tetragonal K2HgO2 (100) surface in I4/mmm, 7.8 Å thick by PBEsol → mean distance to the closest neighbouring atom 2.176 angstrom, distance between the top and bottom atomic planes of the slab 6.066 angstrom, shortest interatomic distance d_min 1.966 angstrom
orthorhombic PtSi (010) surface in Pnma, 7.2 Å thick by r²SCAN → mean distance to the closest neighbouring atom 2.370 angstrom, distance between the top and bottom atomic planes of the slab 5.361 angstrom, shortest interatomic distance d_min 2.343 angstrom